Calculated properties

We ran TASK on AlCoFe7Nb3 (P3m1, trigonal) (remark: not the ground state) and found that its DOS near E_F (about ±0.4 eV) is 0.671 states/eV per atom, its spin polarization around the Fermi energy is 5.89 % and its largest single-site spin moment (m_max) is 2.689 μB.
When CaY2AlO (P4/mmm) is calculated with HISS, the bulk modulus B is 80 GPa.
When a (100) film of Sc5GeS5 (about 11 Å thick (on the ordered crystal's own axes), with Y for the outermost Sc) is calculated with r2SCAN, the calculated VBM–CBM gap is 0.0 eV.
When the neutral tin self-interstitial in SnNb5Ge2 (Fmmm, orthorhombic) (32-atom supercell, referenced to the pure elements) is calculated with PET-OMAD-S (machine-learned potential), the E_form is 4.5 eV.
We ran HSE06@PBE on low-cristobalite AlPO4 (C222_1, orthorhombic) and found that its calculated largest gap near E_F is 7.495 eV and its calculated highest occupied to lowest unoccupied eigenvalue gap is 7.495 eV. In experiments on AlPO4 (phase not stated), the optical gap is 8.1 eV.
We ran optB88-vdW on AuPd2Ba (R-3m, rhombohedral) (remark: doubtful: it includes the strain energy of another functional's geometry) and found that its formation enthalpy is -0.5 eV atom⁻¹.
We ran r2SCAN on Bi2Al2Pt4Zr3Hf (C2, monoclinic) and found that its harmonic mean of the directional hole effective masses is 0.594 m_e and its mixing energy relative to Zr2Pt2AlBi and Hf2Pt2AlBi in the I-42d structure is -0.206 meV atom⁻¹.
When Ga2AlP3 (C222) is calculated with PET-OMAD-S (machine-learned potential), the formation enthalpy is -0.5 eV atom⁻¹.
We ran SCAN+rVV10 on the (100) surface of CrAsTe (Pca2_1, orthorhombic) (thickness t = 6.3 Å) and found that its calculated VBM–CBM gap is 0.5 eV.
We ran r2SCAN on an erbium substitutional on vanadium (12-fold site) in V3B2 (P4/mbm, tetragonal) (1 of 18 replaced) (remark: doubtful: it includes the strain energy of another functional's geometry) and found that its ΔE_sub is 4.1 eV.
We ran r2SCAN on TcP3 (Pnma, orthorhombic) and found that its V/N is 15 Å³/atom.
We ran HSE06 on the (100) surface of Pb3O4 (Pbam, orthorhombic) (thickness t = 17.0 Å) and found that its E_surf is 0.2 J/m².